Formula & Symmetry & Method & Result \\
\hline
NiSe (nickel(II) selenide) & R$\bar{3}$m & r2SCAN+rVV10 & Ni–Se nearest-neighbor distance 2.30 Å \\
Ti4InAsN2 & P-6m2 & r2SCAN meta-GGA & reflectance dip wavelength 480 nm; dip reflectance 48 % \\